First-principles data

Se-substituted InGaZnO$_{4}$ (R3m, 6.25% of the O sublattice, 3.1×10²¹ cm⁻³), crystal with Ga and Zn in separate layers, periodic array of neutral dopants, site beside 1 Ga and 3 Zn, at the undoped r2SCAN lattice, site symmetry 3m, no spin-orbit coupling | r²SCAN (remark: not checked against measurements; another form is close in energy, and other methods may prefer it; the valence band edge is ill-defined) | computed mean energy of the Se p level in the gap (above the valence band edge): 0.22 eV | computed bottom of the Se p level in the gap (above the valence band edge): -0.30 eV | computed top of the Se p level in the gap (above the valence band edge): 0.69 eV | filling of the Se p level in the gap: 100 % | share on Se of the Se p level in the gap: 31 %